formula  space group  method  formation enthalpy [eV atom⁻¹]
Ru<sub>4</sub>AlSi<sub>3</sub>  Im-3m  DFT-r2SCAN  -0.72